Calculated properties

Mo(110), with half a layer of O in threefold hollows (2×1), Mo atom (bonded to 2 O and 2 Cl, and to O and Mo of the surface) of intact adsorbed MoO2Cl2, coverage 0.89 per nm² | r²SCAN+rVV10 (remark: partly dissociated, with a bond stretched by over 18%) | smallest bond length d(Mo–O) 1.79 Å | largest bonded Mo–O distance 2.07 Å | smallest bond length d(Mo–Cl) 2.26 Å | largest bonded Mo–Cl distance 2.27 Å | Mo–O(surf) bond length 2.10 Å | Mo–Mo(surface) bond distance 2.63 Å